Computed values

With r2SCAN+rVV10, we obtain for clean anatase TiO2(001) with adsorbed CF2 (non-dissociative adsorption, θ = 0.78 nm⁻²) (remark: the real surface's reconstruction is left out; the surface is metastable, as it has a lower form; at best metastable, as a reacted form is lower in r2SCAN+rVV10; a bond of the surface opens) a shortest bond from adsorbate C to surface Ti of 2.20 Å, a shortest bond from adsorbate C to surface O of 1.35 Å and a maximum adsorption-induced C–F bond length change of 0.082 Å.